Calculated properties

We ran r²SCAN on diffusive transport of zinc in the bulk of rhodium (remark: this method missed its lab check) and found that its migration barrier of the Zn_Rh–V_Rh complex is 1.70 eV.